- 4H-SiC (space group P63mc), W on Si's site, 4H polytype, quasi-cubic (k) Si site, charge +1, 1 unpaired electron, no free-carrier scattering, 1e20 defects/cm³, averaged over directions: r²SCAN + T-matrix and Boltzmann transport (remark: this method missed its lab check on dopants that give free carriers; the defect's scattering is probably a little low; leaves out scattering by the defect's spin or reorientation; rough, as its electronic state depends on the k-points) relative decrease in lattice thermal conductivity κL at 300 K 72 %, 1/κ_defective − 1/κ_pristine at 300 K 6.0 m K/kW
- wurtzite OZn, manganese substituting for zinc, neutral defect with 5 unpaired electrons, concentration 1 × 10²⁰ cm⁻³, directionally averaged: r²SCAN + T-matrix and Boltzmann transport (remark: this method missed its lab check; leaves out scattering by the defect's spin or reorientation) relative decrease in lattice thermal conductivity κL at 300 K 4.9 %, 1/κ_defective − 1/κ_pristine at 300 K 1.1 m K/kW
- zinc blende AsGa (space group F-43m), titanium at an interstitial site, defect conc. 1E20/cm3, q = +1, 3 unpaired e⁻, excl. free-carrier scattering: HSE06 (partly with r²SCAN force constants) + T-matrix and Boltzmann transport (remark: the same calculation in r2SCAN missed its lab check on dopants that give free carriers; the defect's scattering is probably a little low; leaves out scattering by the defect's spin or reorientation) relative decrease in lattice thermal conductivity κL at 300 K 33 %, 1/κ_defective − 1/κ_pristine at 300 K 11 m K/kW
- zinc-blende GeSi (space group F-43m), Rh on Ge's site, ordered model, neutral, 1 unpaired electron, 1e20 defects/cm³: PBEsol (partly with r²SCAN force constants) + T-matrix and Boltzmann transport (remark: the same calculation in r2SCAN missed its lab check; leaves out scattering by the defect's spin or reorientation; rough, as its electronic state depends on the k-points; the real, disordered material conducts heat much less well) relative decrease in lattice thermal conductivity κL at 300 K 71 %, 1/κ_defective − 1/κ_pristine at 300 K 22 m K/kW
- rutile GeO2 (space group P4_2/mnm), V_O, neutral defects, 1 × 10²⁰ cm⁻³, directionally averaged: HSE06 (partly with r²SCAN force constants) + T-matrix and Boltzmann transport (remark: the same calculation in r2SCAN missed its lab check; a lower structure may have been missed; this charge state may not be the stable one) relative decrease in lattice thermal conductivity κL at 300 K 29 %, 1/κ_defective − 1/κ_pristine at 300 K 7.9 m K/kW
- α-Al2O3, hafnium substituting for aluminum, -1 charge state, 1 × 10²⁰ defects per cm³, excluding scattering by free carriers, isotropic average: HSE06 (partly with r²SCAN force constants) + T-matrix and Boltzmann transport (remark: the same calculation in r2SCAN missed its lab check on dopants that give free carriers; the defect's scattering is probably a little low; may not be converged in the phonon mesh) relative decrease in lattice thermal conductivity κL at 300 K 40 %, 1/κ_defective − 1/κ_pristine at 300 K 18 m K/kW